Calculated properties

We ran r²SCAN+rVV10 on the random-alloy phase of ZrSe₀.₃₃₃S₂.₆₆₇ in P2₁/m, #11 and found that its ⟨dNN(Zr–Se)⟩ is 2.74 Å, its ⟨dNN(Zr–S)⟩ is 2.67 Å, its average Se–Se nearest-neighbor distance is 2.34 Å, its ⟨dNN(Se–S)⟩ is 2.21 Å and its average S–S nearest-neighbor distance is 2.07 Å.
When the random-alloy phase of CaNi₀.₅Co₁.₅Ge₂ in I4/mmm, #139 is calculated with r²SCAN, the ⟨dNN(Ni–Ge)⟩ is 2.34 Å and the ⟨dNN(Co–Ge)⟩ is 2.32 Å.
When the random-alloy phase of Ga₀.₇₅B₀.₂₅N in P6₃mc, #186 is calculated with r²SCAN, the ⟨dNN(Ga–N)⟩ is 1.93 Å and the ⟨dNN(B–N)⟩ is 1.67 Å.
We ran r²SCAN+U on a random alloy of Y0.25Pr0.75VO3 in Pnma and found that its ⟨dNN(Y–O)⟩ is 2.47 Å and its ⟨dNN(Pr–O)⟩ is 2.54 Å.
When a random alloy of Cu3AsS1.5Se2.5 in I-42m is calculated with r²SCAN, the ⟨dNN(Cu–S)⟩ is 2.27 Å, the ⟨dNN(Cu–Se)⟩ is 2.40 Å, the ⟨dNN(As–S)⟩ is 2.31 Å and the ⟨dNN(As–Se)⟩ is 2.43 Å.
We ran r²SCAN on the random-alloy phase of Cu₂Zn₀.₃₇₅Mg₀.₆₂₅SiS₄ in Pmn2₁, #31 and found that its ⟨dNN(Zn–S)⟩ is 2.36 Å and its ⟨dNN(Mg–S)⟩ is 2.45 Å.
When the random-alloy phase of CuIn₀.₆₃₃Sc₀.₃₆₇O₂ in R3̄m, #166 is calculated with r²SCAN, the ⟨dNN(In–O)⟩ is 2.18 Å and the ⟨dNN(Sc–O)⟩ is 2.13 Å.
When a random alloy of RuAl0.5Sc0.5 in Pm-3m is calculated with r²SCAN, the ⟨dNN(Ru–Al)⟩ is 2.64 Å and the ⟨dNN(Ru–Sc)⟩ is 2.71 Å.
We ran r²SCAN on the random-alloy phase of Gd₀.₃₇₅Y₀.₆₂₅TaO₄ in C2/c, #15 and found that its ⟨dNN(Gd–O)⟩ is 2.39 Å and its ⟨dNN(Y–O)⟩ is 2.37 Å.
When a random alloy of CuGa0.875B0.125S2 in I-42d is calculated with r²SCAN, the ⟨dNN(Ga–S)⟩ is 2.29 Å and the ⟨dNN(B–S)⟩ is 1.99 Å.
When the random-alloy phase of GeS₀.₂₅Se₀.₇₅ in Pnma, #62 is calculated with r²SCAN+rVV10, the ⟨dNN(Ge–S)⟩ is 2.44 Å and the ⟨dNN(Ge–Se)⟩ is 2.56 Å.
We ran r²SCAN on a random alloy of SrZnAs0.5Sb0.5F in P4/nmm and found that its ⟨dNN(Zn–As)⟩ is 2.57 Å and its ⟨dNN(Zn–Sb)⟩ is 2.72 Å.
When the random-alloy phase of NiAl₀.₅Ga₀.₅ in Pm3̄m, #221 is calculated with r²SCAN, the ⟨dNN(Ni–Al)⟩ is 2.49 Å and the ⟨dNN(Ni–Ga)⟩ is 2.49 Å.
When a random alloy of Hf0.625Nb0.375O2 in P21/c is calculated with r²SCAN, the ⟨dNN(Hf–O)⟩ is 2.14 Å and the ⟨dNN(Nb–O)⟩ is 2.12 Å.
When the random-alloy phase of Zn₁.₂₅Mg₀.₇₅PN₃ in Cmc2₁, #36 is calculated with r²SCAN, the ⟨dNN(Zn–N)⟩ is 2.05 Å and the ⟨dNN(Mg–N)⟩ is 2.07 Å.
We ran r²SCAN on a random alloy of LaLu0.625Sc0.375O3 in Pnma and found that its ⟨dNN(Lu–O)⟩ is 2.20 Å and its ⟨dNN(Sc–O)⟩ is 2.13 Å.